First-principles data

LaPtAs in P63/mmc by r2SCAN+rVV10 → E_form -1.47 eV per atom